compound; system; theory; remark; harmonic vibrational frequency [cm-1]; harmonic freq. (deuterated, H → D) [cm-1]
alpha-cristobalite SiO2 (101) surface carrying 4.9 × 10¹⁴ single silanols/cm²; "band of the O-H stretch of hydrogen-bonded OH bonded to Si (the higher in wavenumber of 2 such; one mode per cell) at the reacting site after the step O-H* + SiMe3(NEt2) → O-SiMe2(NEt2)* + CH4, 1.6 nm² surface cell"; r2SCAN+rVV10; "such values missed their lab check in r2SCAN+rVV10; the product may have lower forms"; 3560; 2595